Q: What does DD-r2SCAN give for a substitutional germanium impurity at the aluminum site in corundum (Al$_2$O$_3$) (net spin 1 μB at charge 0 and 0 μB at charge -1) (remark: one charge is never the lowest (negative U))?
A: The ΔQ (0/-1) is 2.20 amu^½ Å and the peak atomic displacement for the 0/-1 charge-state pair is 0.18 Å.

Task: estimate the DD-r2SCAN result for a substitutional magnesium impurity at the titanium site in rutile (O$_2$Ti) (net spin 1 μB at charge -1 and 0 μB at charge -2) (remark: one charge is never the lowest (negative U); depends on the cell's size).
Answer: ΔQ (-1/-2) 3.28 amu^½ Å and peak atomic displacement for the -1/-2 charge-state pair 0.26 Å

Q: What does HSE06 give for interstitial hydrogen close to the interface of o-Hf$_{0.5}$Zr$_{0.5}$O$_2$(100) with amorphous Al$_2$O$_3$ (2.1 Å into the amorphous Al2O3 from interface 2, bonded to 1 O at charge +1, bonded to 1 Al at charge -1) (remark: one site in one model; this method missed its lab check; includes rebonding)?
A: The ΔQ (+1/-1) is 8.9 amu^½ Å.

Q: What does HISS give for a substitutional carbon impurity at the oxygen site in ordered Hf$_{0.5}$Zr$_{0.5}$O$_2$ in #7 (on the O site with 2 Hf + 2 Zr neighbours at a mean 2.19 Å, net spin 1 μB at charge -1 and 0 μB at charge -2) (remark: one charge is never the lowest (negative U))?
A: The ΔQ (-1/-2) is 2.63 amu^½ Å and the peak atomic displacement for the -1/-2 charge-state pair is 0.11 Å.

Task: estimate the DD-r2SCAN result for Au on Si's site next to interstitial C in diamond cubic Si in Fd-3m (net spin 1 μB at charge 0 and 0 μB at charge -1) (remark: the spin is unsure; the same atoms are lower as another defect; may be a broken-symmetry spin state).
Answer: ΔQ (0/-1) 1.23 amu^½ Å and peak atomic displacement for the 0/-1 charge-state pair 0.08 Å

Q: What does HSE06 give for a single arsenic vacancy near the interface of fully strained Al$_{0.25}$Ga$_{0.75}$As on (001)-oriented GaAs (0.7 Å into the GaAs from interface 1, at a site bonded to 4 Ga) (remark: one site in one model; this method missed its lab check; includes rebonding)?
A: The ΔQ (+1/-1) is 14.3 amu^½ Å.

Q: What does HSE06 give for interstitial O near the interfaces of the Hf$_{0.5}$Zr$_{0.5}$O$_2$/SiO$_2$/Si(001) structure (0.7 Å into the amorphous SiO2 from interface 2, the first interface of SiO2 with Hf0.5Zr0.5O2, bonded to 1 Hf + 2 Zr at charge 0, bonded to 1 Hf + 2 Si at charge -2) (remark: one site in one model; one charge is only metastable; the defect moves or rebonds away from this site; its depth differs with its charge; this method missed its lab check; includes rebonding)?
A: The ΔQ (0/-2) is 23.4 amu^½ Å.

Task: estimate the r2SCAN result for a defect pair of a potassium interstitial and a substitutional carbon impurity at the oxygen site in alpha-quartz O$_2$Si in #154 (net spin 1 μB at charge +2 and 2 μB at charge +1, in a metastable form at charge +1) (remark: it has rearranged away from the named sites).
Answer: ΔQ (+2/+1) 8.10 amu^½ Å and peak atomic displacement for the +2/+1 charge-state pair 0.74 Å

Q: What does HISS give for the arsenic vacancy in AlAs (net spin 0 μB at charge +1 and 1 μB at charge 0) (remark: one charge is never the lowest (negative U))?
A: The ΔQ (+1/0) is 4.85 amu^½ Å and the peak atomic displacement for the +1/0 charge-state pair is 0.30 Å.

Task: estimate the HISS result for a substitutional potassium impurity at the aluminum site in AlN (net spin 1 μB at charge -1 and 0 μB at charge -2).
Answer: ΔQ (-1/-2) 1.83 amu^½ Å and peak atomic displacement for the -1/-2 charge-state pair 0.19 Å

Task: estimate the HSE06 result for the nitrogen vacancy in BN in #216 (net spin 0 μB at charge +1 and 1 μB at charge 0).
Answer: ΔQ (+1/0) 1.11 amu^½ Å and peak atomic displacement for the +1/0 charge-state pair 0.13 Å

Q: What does DD-r2SCAN give for a vacancy of O in α-SnO in P4/nmm (net spin 1 μB at charge +1 and 0 μB at charge 0) (remark: one charge is never the lowest (negative U))?
A: The ΔQ (+1/0) is 3.22 amu^½ Å and the peak atomic displacement for the +1/0 charge-state pair is 0.14 Å.

Task: estimate the HSE06 result for a defect pair of a native carbon interstitial and a substitutional scandium impurity at the silicon site in 4H-CSi (on the quasi-cubic site of Si, net spin 0 μB at charge +1 and 1 μB at charge 0).
Answer: ΔQ (+1/0) 1.86 amu^½ Å and peak atomic displacement for the +1/0 charge-state pair 0.22 Å

Q: What does HSE06 give for a vacancy of O next to interstitial H in monoclinic HfO2 in P21/c (on the O site with 4 Hf neighbours at a mean 2.20 Å, net spin 0 μB at charge -1 and 1 μB at charge -2)?
A: The ΔQ (-1/-2) is 2.19 amu^½ Å and the peak atomic displacement for the -1/-2 charge-state pair is 0.10 Å.

Task: estimate the r2SCAN result for a defect pair of the zinc vacancy and a substitutional tungsten impurity at the indium site in GaInO$_4$Zn in #10 (with its cations ordered, on the In site with 6 O neighbours at a mean 2.19 Å, net spin 0 μB at charge +1 and 1 μB at charge 0) (remark: one charge would lose its carrier to a band).
Answer: ΔQ (+1/0) 1.80 amu^½ Å and peak atomic displacement for the +1/0 charge-state pair 0.11 Å

Q: What does HSE06 give for interstitial O near the interface of HfO2 on GaN(0001) (0.3 Å into the GaN from interface 1, the Ga face, (0001), of GaN against HfO2, bonded to 1 Ga + 1 N at charge 0, bonded to 1 Ga + 2 Hf at charge -2) (remark: one site in one model; a metastable level; the defect moves or rebonds away from this site; its depth differs with its charge; this method missed its lab check; includes rebonding)?
A: The ΔQ (0/-1) is 12.1 amu^½ Å.